Computed values

amorphous SiO2, one NH3 molecule, at one cell's bottleneck, in a ring of 10 Si and 10 O atoms, centred 2.48 Å from the nearest atom of the undisturbed glass, closest contact H to O 2.11 Å, at the transition state
functional: r2SCAN+rVV10
remark: a learned potential made the glass; a lower path may be missing
harmonic wavenumber of the guest with the glass held still (highest mode): 3660 cm-1
harmonic wavenumber of the guest with the glass held still (2nd highest mode): 3570 cm-1
harmonic wavenumber of the guest with the glass held still (3rd highest mode): 3470 cm-1
harmonic wavenumber of the guest with the glass held still (4th highest mode): 1640 cm-1
harmonic wavenumber of the guest with the glass held still (5th highest mode): 1620 cm-1
harmonic wavenumber of the guest with the glass held still (6th highest mode): 1140 cm-1